Au3Pd5Rh (Imm2) | MS-PBEl (remark: doubtful: it includes the strain energy of another functional's geometry) | mixing energy relative to RhPd8 and RhAu8 in the I4/mmm structure -33.94 meV/atom